Compound	Space group	Method	Remark	Result
orthorhombic Hf2ZnN	Cmcm	SG4	doubtful: it includes the strain energy of another functional's geometry	formation energy -1.1 eV per atom
tetragonal cobalt digermanide (CoGe2)	I4/mcm	mBEEF	-	electronic density of states near the Fermi level (within about 0.4 eV) 0.423 states/eV per atom